amorphous InGaZnO_x (In/Ga/Zn molar ratio 1/1/2), O atom (bonded to 1 Ga and 2 Zn; 2.69 Å from the defect) at an O vacancy holding one H (charge -1; as H on metal; the missing O was bonded to 2 Ga and 1 Zn; nearest metals Ga at 1.5 Å, Ga at 1.7 Å, Zn at 2.1 Å, Zn at 3.2 Å and Zn at 3.4 Å) | r²SCAN (remark: such values missed their lab check; a learned potential made the glass; metals trap two of the electrons, and in HSE06 such forms are almost never as stable as charge +1) | ¹⁷O quadrupole coupling C_Q (eQV_zz/h) 3.68 MHz | quadrupole asymmetry parameter η 0.80
Co_i in amorphous Na2Si2O5, charge 0, mean over cells' lowest sites | HSE06 on r2SCAN geometries (remark: not checked against measurements; a learned potential made the glass) | solution energy with a gas-phase Co atom as reference -0.92 eV
Si2CN4 (silicon carbodiimide nitride) in Aea2, orthorhombic, K at an interstitial site | r²SCAN | QTAIM charge of the K atom with the defect in the +1 charge state 0.85 e
pristine (10-10) face of GaN, ordered monolayer of the thiol C12H10S (R-SH → RS* + H*, R = biphenyl-4-yl, H* on a surface anion), 3.04 molecules per nm², 1 per cell | rev-vdW-DF2 (remark: this kind of calculation missed its lab check; such tilts were far too large) | inclination of the molecular tails to the surface normal 49 degrees
Si-site Sb at the coincidence heterointerface of NiSi2(111) (Si termination) with TaN(0001) (WC prototype, Ta termination), one solute atom per 0.88 nm², matched at 7:12 surface cells, rotated by 10.9°, TaN strained by -1% and -1% | PBEsol (remark: the same calculation in r2SCAN missed its lab check; an idealized interface, with no sites tried inside the TaN; the conductor would break within itself first) | Rice-Wang change in cleavage work per impurity atom (negative when embrittling), impurity left on the TaN side of the cleaved interface -1.95 eV
amorphous In-Ga-O with In:Ga = 1:2, interstitial H (charge +1) | r²SCAN (remark: not checked against measurements; a learned potential made the glass; without the cell's charged background, about 0.2 eV higher per unit of positive charge; with the core hole its sign may differ; some sites aren't minima in HSE06; some sites include a lasting rearrangement of the glass) | initial-state O 1s binding energy shift (averaged over non-hydroxyl O within 4 Å of the defect, relative to the same atoms in the defect-free structure, mean of 32 sites) 0.09 eV | O 1s core-level shift ΔEB in the initial-state approximation, averaged over O within 4 Å of the defect excluding hydroxyl groups and referenced to those atoms without the defect (lowest value among 32 sites) -0.12 eV | ΔBE(O 1s) (initial state, with defect minus without for the same atoms, mean over non-OH O at r ≤ 4 Å from the defect, max over 32 sites) 0.20 eV
nitrogen vacancy with added hydrogen near the interface of pseudomorphic Al0.25Ga0.75N on GaN(0001), 1.0 Å into the Al0.25Ga0.75N from interface 1, the Ga face, (0001), of GaN against Al0.25Ga0.75N | TASK (remark: one site in one model; a metastable level in HSE06; the passivant doesn't stay bonded at the defect; its depth differs with its charge; the same calculation in HSE06 missed its lab check) | energy of the +4/+3 transition level relative to the valence-band edge of GaN 0.20 eV
perovskite SrZrO3 with 1 Sr for Zr and 1 O vacancy in 8 formula units, lowest arrangement found, stress-free, space group P1, pseudocubic axes a ≤ b ≤ c | PBEsol (remark: not checked against measurements; includes local shifts around the defects) | average Zr polar off-centering along a 0.064 Å | average b-axis polar displacement of zirconium atoms 0.018 Å | average polar shift of Zr in the c direction 0.038 Å
amorphous InGaZnO_x (In/Ga/Zn molar ratio 2/1/3), 10 non-hydroxyl O atoms (those within 4 Å of the defect) at interstitial H (charge -1; as a hydroxyl; nearest metals Zn at 2.3 Å, Zn at 2.3 Å, Zn at 2.5 Å, Zn at 2.6 Å and Zn at 2.8 Å) | r²SCAN (remark: not checked against measurements; a learned potential made the glass; metals trap two of the electrons, and in HSE06 such forms are almost never as stable as charge +1; includes a lasting rearrangement of the glass; without the cell's charged background, about 0.2 eV higher per unit of positive charge) | average initial-state O 1s BE shift vs. the same atoms in the defect-free cell -0.11 eV
Mg and Zr co-doped wurtzite AlN (8.33% and 8.33% of cation sites, respectively), (0001) film at +2% biaxial strain, one quasi-random Al40Mg4Zr4N48 cell, uniform polarization reversal through the layered hexagonal structure | r2SCAN+rVV10 (remark: not checked against measurements) | ferroelectric switching energy barrier 194.4 meV per formula unit | energy offset of the reversed-polarization state from the starting state, without dopant migration 0.6 meV per formula unit | ½ΔP on switching, c-axis component 112.7 μC/cm2
ligand redistribution WBr5(g) + BCl3(g) → WBr4Cl(g) + BBrCl2(g) | ωB97M-V//ωB97X-D3(BJ) (remark: not checked against measurements; strong spin-orbit coupling is left out) | 298 K reaction enthalpy 11.0 kJ mol⁻¹ | Gibbs free energy change for the reaction at 100 °C and 1 bar 6.6 kJ mol⁻¹ | Gibbs free energy change for the reaction at 200 °C and 1 bar 5.2 kJ mol⁻¹ | Gibbs free energy change for the reaction at 300 °C and 1 bar 3.8 kJ mol⁻¹ | Gibbs free energy change for the reaction at 400 °C and 1 bar 2.3 kJ mol⁻¹
bare p(2x2) Si(100) slab with buckled Si–Si dimers, band of the antisymmetric N-C stretch of CH3 bonded to N (mixed with the rock of CH3 bonded to N; the 2nd highest in wavenumber of 3 such; one mode per cell) at the reacting site after the step HfCp(NMe2)3 → Hf(C5H5)(NMe2)2* + NMe2*, 1.2 nm² cell | PBEsol (remark: not checked against measurements; the product may have lower forms) | absolute IR intensity A per cell (E-field perpendicular to the surface) 10 km/mol
amorphous Ga-Zn-O with Ga:Zn = 1:5, Zn atom (neighbours O at 1.91, 1.92 and 1.98 Å; nearest metal Zn at 2.60 Å; 1.93 Å from the defect) at an O vacancy holding one H (charge 0; as H on metal; the missing O was bonded to 4 Zn; nearest metals Zn at 1.9 Å, Zn at 1.9 Å, Zn at 2.2 Å, Zn at 2.7 Å and Zn at 2.9 Å) | HSE06 on r2SCAN geometries (remark: not checked against measurements; a learned potential made the glass; it may ionize in a larger cell; the isotropic part lacks core polarization; this form is never the stable one in HSE06) | contact hyperfine coupling to the Zn-67 nucleus 240 MHz | principal ⁶⁷Zn hyperfine coupling constant of smallest magnitude 228 MHz | ⁶⁷Zn HFC tensor principal value of intermediate magnitude 231 MHz | principal ⁶⁷Zn hyperfine coupling constant of largest magnitude 261 MHz
4H-silicon carbide, complex of Ge replacing Si and F replacing C, 4H polytype, charge -1, on the C site with 4 Si at 1.88 to 1.90 Å and the Si site with 4 C at 1.88 to 1.89 Å, atom: Ge with 3 C at 1.95 to 2.06 Å and 1 F at 2.48 Å, part of the defect | PBEsol ΔSCF on r2SCAN geometries (remark: such values missed their lab check) | Ge 2p core-level shift with respect to Ge_Si in the 0 charge state -0.86 eV
amorphous Ga-Zn-O with Ga:Zn = 2:1, Ga atom (bonded to 4 O; 3.22 Å from the defect) at interstitial H (charge -1; as H on metal; nearest metals Ga at 1.6 Å, Zn at 1.8 Å, Ga at 3.0 Å, Ga at 3.1 Å and Ga at 3.2 Å) | r²SCAN (remark: not checked against measurements; a learned potential made the glass; usually not the lowest form at this charge; includes a lasting rearrangement of the glass; without the cell's charged background, about 0.2 eV higher per unit of positive charge; with the core hole its sign may differ) | Ga 1s XPS binding energy shift (initial-state approximation) referenced to the mean of all Ga sites in the defect-free film 0.11 eV | Ga 1s BE shift (initial state only, same atom, defective minus pristine) 0.07 eV
O-decorated As vacancy near the Al2O3 interface on the As-terminated GaAs(001) surface, 0.7 Å into the GaAs from interface 1, the upper As-terminated (001) face of GaAs against Al2O3 | HISS (remark: one site in one model; a metastable level in HSE06; the glass itself may hold the carrier; the same calculation in HSE06 missed its lab check) | energy of the +1/0 transition level relative to the valence-band edge of GaAs 1.10 eV